Within r²SCAN+rVV10, K$_6$Mg$_5$(CO$_3$)$_8$ in R$\bar{3}$ is found to have an average volume per atom of 11 Å³/atom.
Within PBE, C14 FeBe2 in P63/mmc is found to have a crystallographic density D$_x$ of 4.79 g cm⁻³, an energy above the lowest-energy combination of other phases of -89 meV atom⁻¹, an energy of cohesion of 4.40 eV/atom and a N(E$_F$) of 0.32 per eV per atom. In the lab, FeBe2 (P63/mmc) shows a density of 4.632 g/cm³ (X-ray density).
Within r²SCAN+U, NaCoF4 in P1 is found to have a maximum local moment m$_{max}$ of 3.11 μ_B, a magnetisation μ$_{0M}$ of 0.20 T and an energy change from FM to the most stable non-FM ordering of -81 meV per magnetic atom.
CsLiWO4 in I-4 was studied in PBE, where its computed E$_g$^dir equals 4.75 eV.